Computed values

Crystal; Space group; System; Method; Remark; Result
IrSi; Pnma, orthorhombic; Cu_Si; optB86b-vdW on r2SCAN geometries; not checked against measurements; defect formation energy of dissolved Cu, chemical potentials fixed by bulk Cu and bulk Si 2.52 eV
TiN; Fm-3m; In on N's site; RPBE on r2SCAN geometries; not checked against measurements; In impurity formation energy, referenced to bulk In and N2 10.44 eV
amorphous GeSe2 network; -; one NH3 molecule, lowest-energy site in one cell, centered 2.62 Å from the nearest atom of the pristine glass, shortest contact N–Ge 2.25 Å; r2SCAN+rVV10; "not checked against measurements; a learned potential made the glass"; "incorporation energy E_inc (free-gas reference, negative means bound) -0.55 eV; ZPE term in the dissolution energy 0.11 eV"
W; Pm-3n, cubic; C_i, lowest-energy site, C coordinated by 5 W, relative to C in diamond; r²SCAN; this method missed its lab check on heats of solution; solution energy without ZPE correction 1.92 eV
Hf; P63/mmc, hexagonal; Be_Hf; r²SCAN; not checked against measurements; solution energy of Be relative to bulk Be 0.93 eV
NiSi2; Fm-3m; W on Ni's site; r²SCAN; not checked against measurements; defect formation energy of dissolved W, chemical potentials fixed by bulk W and bulk Ni 2.10 eV
Ta4N3; I4/mmm, tetragonal; Ti_i, NaCl-derived structure with ordered structural vacancies; RPBE on r2SCAN geometries; not checked against measurements; solution energy of Ti relative to bulk Ti 6.63 eV
amorphous La2Si2O7 network; -; one Ar atom, lowest-energy site in one cell, centered 1.57 Å from the nearest atom of the pristine glass, shortest contact Ar–O 3.03 Å; rev-vdW-DF2 on r2SCAN+rVV10 geometries; "not checked against measurements; a learned potential made the glass; bonds of the glass change"; incorporation energy E_inc (free-gas reference, negative means bound) 0.67 eV